First-principles data

Compound; Symmetry; Case; experiment; Theory; Remark; Result
ordered ReS0.5Se1.5; P-1; -; -; HSE06+D3(BJ); -; "computed widest gap near the Fermi level 1.623 eV; computed gap between filled and empty levels 1.623 eV"
ScAgSnS4; Imma; Se_{S} (next to 1 Ag, 1 Sc and 2 Sn), 1 in 16; -; HSE06; -; "computed widest gap near the Fermi level 0.918 eV; computed gap between filled and empty levels 0.918 eV"
PbGeTeO6; P312; substitutional vanadium impurity at the Te site, 1 in 6; -; HSE06; -; "computed widest gap near the Fermi level 2.457 eV; computed gap between filled and empty levels 0.000 eV"
rutile-like CoC4N6; -; -; -; PBEsol; -; "computed widest gap near the Fermi level 0.912 eV; computed gap between filled and empty levels 0.912 eV"
ScInAlN3; P2/m; Sn_{Al}, 1 in 4; -; r²SCAN; -; "computed widest gap near the Fermi level 0.807 eV; computed gap between filled and empty levels 0.000 eV"
ordered Ga0.5Al0.5Sb; I-42d; Sn_{Sb}, 1 in 16; -; PBEsol; -; "computed widest gap near the Fermi level 0.583 eV; computed gap between filled and empty levels 0.000 eV"
ZrSnSe4; Cmc2_1; Hf_{Zr}, 1 in 6; -; HSE06+D3(BJ); -; "computed widest gap near the Fermi level 1.034 eV; computed gap between filled and empty levels 1.034 eV"
Mg2InSbN4; Pmn2_1; Cu_{Mg}, 1 in 8; -; r²SCAN; -; "computed widest gap near the Fermi level 0.388 eV; computed gap between filled and empty levels 0.388 eV"
Si2GeN4; P2_1/m; -; -; PBEsol; -; "computed widest gap near the Fermi level 3.649 eV; computed gap between filled and empty levels 3.649 eV"
ScGa3Al2N6; R3; neutral Ga_{i}, 48-atom cell; -; r2SCAN50; doubtful; computed widest gap near the Fermi level 2.715 eV
AgC4N3; Cm; Co_{Ag}, 1 in 4; -; HSE06+D3(BJ); -; "computed widest gap near the Fermi level 2.526 eV; computed gap between filled and empty levels 2.526 eV; net spin moment of the cell 2 μB; largest spin moment on one atom 1.947 μB"
K3HWOS4; Pmn2_1; I_{S} (site 2 of 3), 1 in 16; -; PBE0; doubtful; computed widest gap near the Fermi level 2.280 eV
Bi3NbO7; C222_1; neutral Bi_{Nb}, 44-atom cell; -; HSE06; -; "computed widest gap near the Fermi level 2.196 eV; computed gap between filled and empty levels 2.196 eV"
Ga4SnSb2Se; I-42m; -; -; HSE06; -; "computed widest gap near the Fermi level 0.566 eV; computed gap between filled and empty levels 0.566 eV"
KCuTe; P-6m2; -; -; HSE06; -; "computed widest gap near the Fermi level 1.562 eV; computed gap between filled and empty levels 1.562 eV"
AuCuIn2Te4; I-42m; -; -; HSE06; -; "computed widest gap near the Fermi level 0.449 eV; computed gap between filled and empty levels 0.449 eV"
SrCaNI; P-6m2; Br substituting for I (next to 6 Ca), 1 in 8; -; HSE06; -; "computed widest gap near the Fermi level 3.057 eV; computed gap between filled and empty levels 3.057 eV"
UNiO4; Imma; neutral U vacancy, 24-atom cell; -; CAM-B3LYP; doubtful: the moment doesn't fit the electron count, so bands are partly filled on this k-mesh; "computed widest gap near the Fermi level 0.335 eV; computed gap between filled and empty levels 0.000 eV; net spin moment of the cell 4.5 μB; largest spin moment on one atom 1.226 μB"
Sc3In3Ga2N8; Cm; neutral Ga_{In} (site 3 of 3), 48-atom cell; -; evGW@r2SCAN; -; "computed widest gap near the Fermi level 2.193 eV; computed gap between filled and empty levels 2.193 eV"
Hf3ZrS6Se2; Pm; neutral V_{Se} (next to 1 Hf and 2 Zr), 24-atom cell; -; rVV10; doubtful: the moment doesn't fit the electron count, so bands are partly filled on this k-mesh; "computed widest gap near the Fermi level 0.362 eV; computed gap between filled and empty levels 0.000 eV"
Ba2Sc2O5; Ima2; neutral Sc vacancy (4-fold site), 36-atom cell; -; B3LYP; -; "computed widest gap near the Fermi level 2.971 eV; net spin moment of the cell 3 μB; largest spin moment on one atom 0.705 μB"
chalcopyrite CdSnAs2; -; Zr_{Sn}, 25% Zr; undoped CdSnAs2 (chalcopyrite, I-42d): band gap 0.26 eV; PBEsol; -; "computed widest gap near the Fermi level 0.226 eV; computed gap between filled and empty levels 0.226 eV"
CsSc3Cu2Te6; C2/m; neutral Sc vacancy (7-fold site), 36-atom cell; -; HSE06; -; "computed widest gap near the Fermi level 0.798 eV; computed gap between filled and empty levels 0.000 eV"
Hf3TiS4Se4; -; P_{S} (site 4 of 4) in a sheet, 1 in 12; -; r²SCAN; -; "computed widest gap near the Fermi level 0.522 eV; computed gap between filled and empty levels 0.000 eV"